Computed values

When the Y2Co3Ge(10-10) surface (P63/mmc, no. 194) (13.4 Å thick layer) is calculated with PBEsol, the work function is 3.01 eV.